First-principles data

DFT (r2SCAN) gives Mg5Au6Al (Immm) a Fermi-level DOS projected onto Au 5d orbitals (per eV per Au atom) of 0.052 and a Fermi-level DOS projected onto Al 3p orbitals (per eV per Al atom) of 0.39. DFT (r2SCAN) predicts that NbMo14Al (Cmmm) has a Fermi-level DOS projected onto Nb 4d orbitals (per eV per Nb atom) of 0.34, a Fermi-level DOS projected onto Mo 4d orbitals (per eV per Mo atom) of 0.59 and a Fermi-level DOS projected onto Al 3p orbitals (per eV per Al atom) of 0.19. DFT (r2SCAN) gives Zr4SnSb7 (Pm) a Fermi-level DOS projected onto Zr 4d orbitals (per eV per Zr atom) of 0.39, a Fermi-level DOS projected onto Sn 5s orbitals (per eV per Sn atom) of 0.035, a Fermi-level DOS projected onto Sn 5p orbitals (per eV per Sn atom) of 0.099, a Fermi-level DOS projected onto Sb 5s orbitals (per eV per Sb atom) of 0.023 and a Fermi-level DOS projected onto Sb 5p orbitals (per eV per Sb atom) of 0.17. DFT (r2SCAN) predicts that CaRhAs (I4_1md) has a Fermi-level DOS projected onto Ca 3d orbitals (per eV per Ca atom) of 0.23, a Fermi-level DOS projected onto Rh 4d orbitals (per eV per Rh atom) of 0.73, a Fermi-level DOS projected onto As 4s orbitals (per eV per As atom) of 0.025 and a Fermi-level DOS projected onto As 4p orbitals (per eV per As atom) of 0.47. DFT (r2SCAN) gives Nb2AuSn (P4/mmm) a Fermi-level DOS projected onto Nb 4d orbitals (per eV per Nb atom) of 0.67, a Fermi-level DOS projected onto Au 5d orbitals (per eV per Au atom) of 0.14, a Fermi-level DOS projected onto Sn 5s orbitals (per eV per Sn atom) of 0.030 and a Fermi-level DOS projected onto Sn 5p orbitals (per eV per Sn atom) of 0.11. DFT (r2SCAN) gives La2CuZnO6 (R-3) a Fermi-level DOS projected onto La 5d orbitals (per eV per La atom) of 0.007, a Fermi-level DOS projected onto La 4f orbitals (per eV per La atom) of 0.005, a Fermi-level DOS projected onto Cu 3d orbitals (per eV per Cu atom) of 0.29, a Fermi-level DOS projected onto Zn 3d orbitals (per eV per Zn atom) of 0.067 and a Fermi-level DOS projected onto O 2p orbitals (per eV per O atom) of 0.16. DFT (r2SCAN) predicts that SrMoCoP2 (I-4m2) has a Fermi-level DOS projected onto Sr 4d orbitals (per eV per Sr atom) of 0.15, a Fermi-level DOS projected onto Mo 4d orbitals (per eV per Mo atom) of 1.22, a Fermi-level DOS projected onto Co 3d orbitals (per eV per Co atom) of 1.43 and a Fermi-level DOS projected onto P 3p orbitals (per eV per P atom) of 0.12. r2SCAN+U gives Bi2MnF11 (C2/c) a Fermi-level DOS projected onto Bi 6s orbitals (per eV per Bi atom) of 0.25, a Fermi-level DOS projected onto Bi 6p orbitals (per eV per Bi atom) of 0.023, a Fermi-level DOS projected onto Mn 3d orbitals (per eV per Mn atom) of 0.042 and a Fermi-level DOS projected onto F 2p orbitals (per eV per F atom) of 0.090. DFT (r2SCAN) predicts that Ti2Rh5Ir (Amm2) has a Fermi-level DOS projected onto Ti 3d orbitals (per eV per Ti atom) of 0.75, a Fermi-level DOS projected onto Rh 4d orbitals (per eV per Rh atom) of 0.58 and a Fermi-level DOS projected onto Ir 5d orbitals (per eV per Ir atom) of 0.53. DFT (r2SCAN) predicts that Ni2MnIn (I4/mmm) has a Fermi-level DOS projected onto Ni 3d orbitals (per eV per Ni atom) of 0.41, a Fermi-level DOS projected onto Mn 3d orbitals (per eV per Mn atom) of 0.24, a Fermi-level DOS projected onto In 5s orbitals (per eV per In atom) of 0.047 and a Fermi-level DOS projected onto In 5p orbitals (per eV per In atom) of 0.32. DFT (r2SCAN) predicts that La2PdCu3Sb4 (P-4m2) has a Fermi-level DOS projected onto La 5d orbitals (per eV per La atom) of 0.18, a Fermi-level DOS projected onto La 4f orbitals (per eV per La atom) of 0.085, a Fermi-level DOS projected onto Pd 4d orbitals (per eV per Pd atom) of 0.12, a Fermi-level DOS projected onto Cu 3d orbitals (per eV per Cu atom) of 0.065, a Fermi-level DOS projected onto Sb 5s orbitals (per eV per Sb atom) of 0.025 and a Fermi-level DOS projected onto Sb 5p orbitals (per eV per Sb atom) of 0.24. DFT (r2SCAN) predicts that CuNiRhS4 (Imma) has a Fermi-level DOS projected onto Cu 3d orbitals (per eV per Cu atom) of 0.33, a Fermi-level DOS projected onto Ni 3d orbitals (per eV per Ni atom) of 0.23, a Fermi-level DOS projected onto Rh 4d orbitals (per eV per Rh atom) of 0.19 and a Fermi-level DOS projected onto S 3p orbitals (per eV per S atom) of 0.33. r2SCAN+rVV10 predicts that Y6FeBi2 (P-62m) has a Fermi-level DOS projected onto Y 4d orbitals (per eV per Y atom) of 0.72, a Fermi-level DOS projected onto Fe 3d orbitals (per eV per Fe atom) of 0.53, a Fermi-level DOS projected onto Bi 6s orbitals (per eV per Bi atom) of 0.008 and a Fermi-level DOS projected onto Bi 6p orbitals (per eV per Bi atom) of 0.085. DFT (r2SCAN) predicts that MgGa2 (P63/mmc) has a Fermi-level DOS projected onto Ga 4s orbitals (per eV per Ga atom) of 0.083 and a Fermi-level DOS projected onto Ga 4p orbitals (per eV per Ga atom) of 0.18. DFT (r2SCAN) predicts that Mg5Au (P-62m) has a Fermi-level DOS projected onto Au 5d orbitals (per eV per Au atom) of 0.026. DFT (r2SCAN) gives Zr2AgZn2 (P4/mbm) a Fermi-level DOS projected onto Zr 4d orbitals (per eV per Zr atom) of 1.22, a Fermi-level DOS projected onto Ag 4d orbitals (per eV per Ag atom) of 0.080 and a Fermi-level DOS projected onto Zn 3d orbitals (per eV per Zn atom) of 0.021. DFT (r2SCAN) predicts that Rh3Se4 (P-1) has a Fermi-level DOS projected onto Rh 4d orbitals (per eV per Rh atom) of 0.61 and a Fermi-level DOS projected onto Se 4p orbitals (per eV per Se atom) of 0.26. DFT (r2SCAN) predicts that Sc4RuIr3 (I4/mmm) has a Fermi-level DOS projected onto Sc 3d orbitals (per eV per Sc atom) of 0.22, a Fermi-level DOS projected onto Ru 4d orbitals (per eV per Ru atom) of 0.21 and a Fermi-level DOS projected onto Ir 5d orbitals (per eV per Ir atom) of 0.15. r2SCAN+rVV10 gives CaIn2SnTe4 (P2/m) a Fermi-level DOS projected onto Ca 3d orbitals (per eV per Ca atom) of 0.28, a Fermi-level DOS projected onto In 5s orbitals (per eV per In atom) of 0.63, a Fermi-level DOS projected onto In 5p orbitals (per eV per In atom) of 0.068, a Fermi-level DOS projected onto Sn 5s orbitals (per eV per Sn atom) of 0.11, a Fermi-level DOS projected onto Sn 5p orbitals (per eV per Sn atom) of 0.28 and a Fermi-level DOS projected onto Te 5s orbitals (per eV per Te atom) of 0.016. r2SCAN+rVV10 gives BiGe5Te4 (I4/mmm) a Fermi-level DOS projected onto Ge 4s orbitals (per eV per Ge atom) of 0.070, a Fermi-level DOS projected onto Ge 4p orbitals (per eV per Ge atom) of 0.11, a Fermi-level DOS projected onto Bi 6s orbitals (per eV per Bi atom) of 0.030, a Fermi-level DOS projected onto Bi 6p orbitals (per eV per Bi atom) of 0.53, a Fermi-level DOS projected onto Te 5s orbitals (per eV per Te atom) of 0.009 and a Fermi-level DOS projected onto Te 5p orbitals (per eV per Te atom) of 0.19. r2SCAN+rVV10 predicts that Y5CoBi2 (Pnma) has a Fermi-level DOS projected onto Y 4d orbitals (per eV per Y atom) of 0.62, a Fermi-level DOS projected onto Co 3d orbitals (per eV per Co atom) of 0.17, a Fermi-level DOS projected onto Bi 6s orbitals (per eV per Bi atom) of 0.006 and a Fermi-level DOS projected onto Bi 6p orbitals (per eV per Bi atom) of 0.078. DFT (r2SCAN) gives La3Cu3Ga2 (Cmcm) a Fermi-level DOS projected onto La 5d orbitals (per eV per La atom) of 1.17, a Fermi-level DOS projected onto La 4f orbitals (per eV per La atom) of 0.14, a Fermi-level DOS projected onto Cu 3d orbitals (per eV per Cu atom) of 0.16, a Fermi-level DOS projected onto Ga 4s orbitals (per eV per Ga atom) of 0.049 and a Fermi-level DOS projected onto Ga 4p orbitals (per eV per Ga atom) of 1.11. DFT (r2SCAN) gives CoRuP (P4/nmm) a Fermi-level DOS projected onto Co 3d orbitals (per eV per Co atom) of 0.34, a Fermi-level DOS projected onto Ru 4d orbitals (per eV per Ru atom) of 0.42 and a Fermi-level DOS projected onto P 3p orbitals (per eV per P atom) of 0.073. DFT (r2SCAN) predicts that AcRePO (P4/nmm) has a Fermi-level DOS projected onto Ac 6d orbitals (per eV per Ac atom) of 0.075, a Fermi-level DOS projected onto Ac 5f orbitals (per eV per Ac atom) of 0.021, a Fermi-level DOS projected onto Re 5d orbitals (per eV per Re atom) of 1.03, a Fermi-level DOS projected onto P 3p orbitals (per eV per P atom) of 0.11 and a Fermi-level DOS projected onto O 2p orbitals (per eV per O atom) of 0.015. DFT (r2SCAN) predicts that Pd7P (Aea2) has a Fermi-level DOS projected onto Pd 4d orbitals (per eV per Pd atom) of 0.46 and a Fermi-level DOS projected onto P 3p orbitals (per eV per P atom) of 0.28. DFT (r2SCAN) predicts that VCoRh2 (P4/mmm) has a Fermi-level DOS projected onto V 3d orbitals (per eV per V atom) of 0.64, a Fermi-level DOS projected onto Co 3d orbitals (per eV per Co atom) of 0.93 and a Fermi-level DOS projected onto Rh 4d orbitals (per eV per Rh atom) of 0.34. r2SCAN+rVV10 gives Bi2SbSe3 (P-3m1) a Fermi-level DOS projected onto Bi 6s orbitals (per eV per Bi atom) of 0.001, a Fermi-level DOS projected onto Bi 6p orbitals (per eV per Bi atom) of 0.053, a Fermi-level DOS projected onto Sb 5s orbitals (per eV per Sb atom) of 0.010, a Fermi-level DOS projected onto Sb 5p orbitals (per eV per Sb atom) of 0.071 and a Fermi-level DOS projected onto Se 4p orbitals (per eV per Se atom) of 0.010. DFT (r2SCAN) gives Lu3Pd2Ga9 (Immm) a Fermi-level DOS projected onto Lu 5d orbitals (per eV per Lu atom) of 0.28, a Fermi-level DOS projected onto Lu 4f orbitals (per eV per Lu atom) of 0.001, a Fermi-level DOS projected onto Pd 4d orbitals (per eV per Pd atom) of 0.12, a Fermi-level DOS projected onto Ga 4s orbitals (per eV per Ga atom) of 0.031 and a Fermi-level DOS projected onto Ga 4p orbitals (per eV per Ga atom) of 0.089. DFT (r2SCAN) gives Sr4PdGa3 (Pmm2) a Fermi-level DOS projected onto Sr 4d orbitals (per eV per Sr atom) of 0.47, a Fermi-level DOS projected onto Pd 4d orbitals (per eV per Pd atom) of 0.16, a Fermi-level DOS projected onto Ga 4s orbitals (per eV per Ga atom) of 0.022 and a Fermi-level DOS projected onto Ga 4p orbitals (per eV per Ga atom) of 0.76. DFT (r2SCAN) gives YPd2F8 (C2/m) a Fermi-level DOS projected onto Y 4d orbitals (per eV per Y atom) of 0.004, a Fermi-level DOS projected onto Pd 4d orbitals (per eV per Pd atom) of 0.42 and a Fermi-level DOS projected onto F 2p orbitals (per eV per F atom) of 0.033. DFT (r2SCAN) gives Mn2RuIr (P4/mmm) a Fermi-level DOS projected onto Mn 3d orbitals (per eV per Mn atom) of 0.40, a Fermi-level DOS projected onto Ru 4d orbitals (per eV per Ru atom) of 0.95 and a Fermi-level DOS projected onto Ir 5d orbitals (per eV per Ir atom) of 0.49. DFT (r2SCAN) gives SrNi3Ge2 (C2/m) a Fermi-level DOS projected onto Sr 4d orbitals (per eV per Sr atom) of 0.47, a Fermi-level DOS projected onto Ni 3d orbitals (per eV per Ni atom) of 0.77, a Fermi-level DOS projected onto Ge 4s orbitals (per eV per Ge atom) of 0.037 and a Fermi-level DOS projected onto Ge 4p orbitals (per eV per Ge atom) of 0.46.